We ran HSE06@PBE on BaPbSn2O6 in P4/mmm and found that its calculated band gap is 2.86 eV.

When hexagonal AgO2Y in P63/mmc, hexagonal (-1.5% biaxial strain in (11-20), no Poisson relaxation) is calculated with DFT-PBEsol, the mean distance to the nearest neighbour is 2.062 Å, the shortest distance from Y to its first shell of neighbours is 2.234 Å and the longest distance from Y to its first shell of neighbours is 2.243 Å.